DFT results

| Crystal | System | Method | Remark | Result |
|---|---|---|---|---|
| isolated neutral Be–Ir atom pair | lowest potential curve found, separated-atom asymptote set to zero | scalar-relativistic LDA | not checked against measurements; lacks spin-orbit coupling, which matters here | pair interaction energy at an interatomic distance of 1.3 Å 4.392 eV; pair interaction energy at an interatomic distance of 1.4 Å 0.641 eV; pair interaction energy at an interatomic distance of 1.5 Å -1.694 eV; pair interaction energy at an interatomic distance of 1.6 Å -3.085 eV |
| isolated neutral Sc–Tc atom pair | lowest potential curve found, separated-atom asymptote set to zero | scalar-relativistic ωB97M-V | not checked against measurements | pair interaction energy at an interatomic distance of 1.2 Å 36.60 eV; pair interaction energy at an interatomic distance of 1.3 Å 20.53 eV; pair interaction energy at an interatomic distance of 1.4 Å 10.59 eV; pair interaction energy at an interatomic distance of 1.5 Å 4.717 eV; pair interaction energy at an interatomic distance of 1.6 Å 1.531 eV; pair interaction energy at an interatomic distance of 1.8 Å -1.083 eV |